Simulation summary

HoGaO3 (space group Pnma) | GGA-PBEsol | V/N 10.8 Å^3/atom
orthorhombic calcium nickel silicide (CaNi5Si3) (space group Cmcm) | r²SCAN | V/N 13.6 Å^3/atom